Calculated properties

SnGe7 [P-43m], on the lattice of SnSi7
functional: LDA
incompressibility: 104 GPa